Calculated properties

We ran PBEsol on wurtz-stannite Ag2CdSiS4 (ε_biax = +1.2% in the (010) plane) (remark: without LO-TO splitting) and found that its maximum zone-center phonon frequency (no LO-TO splitting) is 508 cm-1.
We ran PET-MAD-S 1.6 (machine-learned potential) on In2C3N6 in R32 and found that its volume is 14.3 Å^3/atom.
We ran HISS on Mg2Cu3P in #166 (in the unit cell of Mg2Cu3As) and found that its electronic DOS in a window of about ±0.2 eV centered on the Fermi energy is 0.242 states/eV per atom.
When Pd3In in Pm-3m (+1.6% uniaxial strain along [110]) is calculated with HSE06, the volume is 16.1 Å^3/atom.